C24H12Cl4O8S8 [C2/m, #12]; r2SCAN+rVV10; average C Bader charge: 0.14 e; average H Bader charge: 0.34 e; average O Bader charge: -1.22 e; average S Bader charge: 0.40 e; average Cl Bader charge: -0.25 e
SrAgO2 [P4/mmm, #123]; DFT (r2SCAN); average Ag Bader charge: 0.80 e; average Sr Bader charge: 1.60 e; average O Bader charge: -1.20 e
K2P2O5F2 [C2/c, #15]; DFT (r2SCAN); average K Bader charge: 0.90 e; average P Bader charge: 3.86 e; average O Bader charge: -1.57 e; average F Bader charge: -0.85 e
double perovskite barium lutetium tantalate; DFT (r2SCAN); average Ba Bader charge: 1.58 e; average Lu Bader charge: 2.18 e; average Ta Bader charge: 3.00 e; average O Bader charge: -1.39 e
KLiSeO3·2H2O [P1, #1]; DFT (r2SCAN); average K Bader charge: 0.89 e; average Li Bader charge: 0.90 e; average H Bader charge: 0.63 e; average Se Bader charge: 2.00 e; average O Bader charge: -1.26 e
Mg4Al5 [P63/mmc]; DFT (r2SCAN); average Mg Bader charge: 1.41 e; average Al Bader charge: -1.13 e
LaCuSi [P-6m2, #187]; DFT (r2SCAN); average La Bader charge: 1.53 e; average Cu Bader charge: -0.56 e; average Si Bader charge: -0.97 e
CaNi2AsN [Cmcm, #63]; DFT (r2SCAN); average Ca Bader charge: 1.44 e; average Ni Bader charge: 0.26 e; average As Bader charge: -0.57 e; average N Bader charge: -1.39 e
KNa2AlH6 [R3]; DFT (r2SCAN); average K Bader charge: 0.80 e; average Na Bader charge: 0.85 e; average Al Bader charge: 2.35 e; average H Bader charge: -0.81 e
La5ZnAl4 [P4/mmm, #123]; DFT (r2SCAN); average La Bader charge: 1.11 e; average Zn Bader charge: -1.06 e; average Al Bader charge: -1.12 e
Sc2MgRh [Immm, #71]; DFT (r2SCAN); average Sc Bader charge: 1.19 e; average Rh Bader charge: -3.18 e
Cs2AgPdCl5 [P4/mmm, #123]; r2SCAN+rVV10; average Cs Bader charge: 0.87 e; average Ag Bader charge: 0.67 e; average Pd Bader charge: 0.60 e; average Cl Bader charge: -0.60 e